{"formula": "O8P2PbZr", "sg": "I-4m2", "xc": "DFT-r2SCAN", "density [g/cm3]": 5.51, "energy relative to competing phases [meV/atom]": 153, "cohesive energy per atom [eV atom⁻¹]": 5.68}
{"formula": "As5Ge5KP2", "sg": "C2/m", "xc": "r2SCAN, of the electrons alone, at long wavelengths", "birefringence": 0.779, "refr. index": 3.271}
{"formula": "Cu2Sb2Sr", "sg": "P4/nmm", "xc": "DFT-r2SCAN", "net magnetization [μ_B/atom]": 0.00}
{"formula": "CaY2Te3", "sg": "Immm", "case": "wavelength: 633, thickness: 200", "xc": "DFT-PBEsol", "lowest principal plasma energy [eV]": 3.76, "principal plasma energy ratio ħω_p,mid/ħω_p,max": 1, "optical transmission window width above the lowest-energy plasmon [eV]": 0.00, "optical reflectance for 633 nm light [%]": 14, "−Re(ε)/Im(ε) at a wavelength of 633 nm": 0.00, "CIELAB L*": 49}
{"formula": "half-Heusler BiRhZr", "xc": "r2SCAN+rVV10", "m*_DOS,e [m_0]": 3.65, "smallest principal value of the conduction-band effective mass tensor [m_0]": 1.29, "electron effective mass in the heaviest direction [m_0]": 1.29, "energy separation to the next conduction band at the CBM [eV]": 0.38, "hole DOS mass [m_0]": 1.61, "hole effective mass in the lightest direction [m_0]": 0.53}
{"formula": "AsFe3Se3V3", "sg": "R3m", "xc": "DFT-r2SCAN", "cell volume per atom [Å^3/atom]": 17.0}
{"formula": "I-phase Cu2MoS4", "xc": "r2SCAN+D4", "calculated bandgap [eV]": 1.24}
{"formula": "Li2O2Pb", "sg": "Fdd2", "xc": "DFT-r2SCAN", "maximum eigenvalue of the hole effective-mass tensor [m_0]": 8.381, "splitting between the top two valence bands at the VBM [eV]": 0.74}
{"formula": "full-Heusler LiPd2Si", "xc": "DFT-r2SCAN", "rms electron velocity at the Fermi level [10⁵ m/s]": 8.73}
{"formula": "Cd7In2Te10", "sg": "C2", "xc": "r2SCAN+rVV10", "hole effective mass in the lightest direction [m_0]": 0.71, "maximum eigenvalue of the hole effective-mass tensor [m_0]": 0.75, "hole DOS mass [m_0]": 2.25, "splitting between the top two valence bands at the VBM [eV]": 0.00, "minimum VB1–VB2 splitting over states near the VBM [eV]": 0.00, "magnitude of the exchange splitting of the valence band edge [eV]": 0.00}
{"formula": "As2SrTh", "sg": "R-3m", "xc": "DFT-r2SCAN", "density [g/cm3]": 6.57, "energy relative to competing phases [meV/atom]": -95, "cohesive energy per atom [eV atom⁻¹]": 4.99}
{"formula": "BiLaNb2O8", "sg": "C2", "xc": "DFT-PBEsol", "net magnetization [μ_B/atom]": 0.00}
{"formula": "P8PdW", "sg": "P-31c", "xc": "DFT-r2SCAN", "cell volume per atom [Å^3/atom]": 15.4}
{"formula": "NaCa2IO6", "sg": "R-3", "xc": "DFT-r2SCAN", "formation energy per atom [eV atom⁻¹]": -1.95}
{"formula": "CuMgS4", "sg": "P21/c", "xc": "DFT-r2SCAN", "α_sol (flat surface) [%]": 69, "−Re(ε)/Im(ε) at a wavelength of 633 nm": 0.00, "optical reflectance for 633 nm light [%]": 9, "T_vis (daylight, 10 nm thick film) [%]": 86, "reflectance difference between polarizations at 633 nm [points]": 4, "principal plasma energy ratio ħω_p,mid/ħω_p,max": 0.82}
{"formula": "Be3NiPd2", "sg": "P4/mmm", "xc": "phonons alone in r2SCAN, at 300 K", "electronic mean free path ℓ at T = 300 K calculated with r²SCAN [nm]": 18.5}
{"formula": "La3SnN", "sg": "Pm-3m", "xc": "DFT-PBEsol", "resistivity of a square wire of width 8 nm at 300 K [μΩ·cm]": 52.0}
{"formula": "CdI2-type HfS2", "xc": "r2SCAN+D4", "net magnetization [μ_B/atom]": 0.00}
{"formula": "C6GaSiSr2", "sg": "P-6m2", "xc": "DFT-PBEsol", "cell volume per atom [Å^3/atom]": 14.9}
{"formula": "MgO6TeTi", "sg": "P312", "xc": "the Bethe-Salpeter equation (on r2SCAN's bands)", "Eb^BSE (lowest singlet exciton) [eV]": 0.861, "energy separation from S1 to the first bright excitonic state [meV]": 0.000, "total oscillator strength per unit volume of the lowest-energy bright exciton [per nm³]": 0.38, "polarization-maximized oscillator strength of the lowest bright excitonic transition [per nm³]": 0.6, "exciton singlet–triplet splitting [meV]": 179.7}
{"formula": "CdKN3O6", "sg": "R3", "xc": "DFT-HSE06", "calculated bandgap [eV]": 4.14}
{"formula": "KNbO4Sr", "sg": "P4/nmm", "xc": "DFT-r2SCAN", "high-frequency dielectric constant ε∞": 4.01, "min ω_opt(Γ) [cm⁻¹]": 44, "highest zone-centre vibrational frequency including the LO shift [cm⁻¹]": 815, "ω_min of the polar optical modes [cm⁻¹]": 64}
{"formula": "Rb3V5O14", "sg": "P31m", "xc": "DFT-r2SCAN", "calculated bandgap [eV]": 2.52}
{"formula": "C2ScTa", "sg": "R-3m", "xc": "DFT-r2SCAN", "imaginary part of the interband dielectric function averaged over 800–2500 nm": 24.2, "volume-normalized absorption cross-section of a small spherical particle in water, averaged over λ = 700–1350 nm [μm² per μm³]": 6.5, "volume-normalized absorption cross-section of a small spherical particle in water, averaged over λ = 400–700 nm [μm² per μm³]": 16.4}
{"formula": "CaAgCd", "sg": "Pnma", "xc": "DFT-r2SCAN", "width of the photon-energy interval showing hyperbolic behaviour [eV]": 0.00, "chroma √(a*² + b*²)": 2, "CIELAB L*": 89, "redness (a*)": 0.00, "yellowness (b*)": 2, "lowest principal plasma energy [eV]": 4.44}
{"formula": "Br4Cl2MgZr", "sg": "C2", "xc": "G₀W₀@r2SCAN", "calculated G0W0 band gap to which the spectrum is shifted [eV]": 5.06, "one-shot GW band gap [eV]": 5.06}
{"formula": "As6Be5", "sg": "I-4m2", "case": "temperature: 300", "xc": "Boltzmann equation in PET-MAD, on a structure that the potential relaxed and DFT didn't", "fractional contribution of the wave-like channel to κph at T = 300 K from the BTE using a machine-learning potential (MLP) [%]": 1, "relative weight of the four-phonon channel in the scattering of phonons that carry heat, from MLIP-based Boltzmann transport at 300 K [%]": 16, "mean free path above which phonons carry half of the heat at 300 K (Boltzmann transport, machine-learned potential) [nm]": 47.7}
{"formula": "In5RhTh", "sg": "P4/mmm", "xc": "r2SCAN+rVV10", "formation energy per atom [eV atom⁻¹]": -0.50}
{"formula": "B2Nb", "sg": "R-3m", "xc": "DFT-PBEsol", "thermal pressure coefficient at 300 K (PBEsol) [MPa/K]": 3.66}
{"formula": "RbInO2", "sg": "R-3m", "xc": "DFT-HSE06", "static relative permittivity": 11.0}
{"formula": "CaHf2TaHg2", "sg": "P4/mmm", "xc": "DFT-r2SCAN", "density [g/cm3]": 12.26, "energy relative to competing phases [meV/atom]": 81, "cohesive energy per atom [eV atom⁻¹]": 4.15, "N(EF) [per eV per atom]": 0.79}
{"formula": "CaPd2Sn", "sg": "Fm-3m", "case": "wavelength: 633, thickness: 10", "xc": "DFT-PBEsol", "lowest principal plasma energy [eV]": 6.33, "optical reflectance for 633 nm light [%]": 65, "−Re(ε)/Im(ε) at a wavelength of 633 nm": 0.70, "CIELAB L*": 79, "redness (a*)": 5, "yellowness (b*)": 16}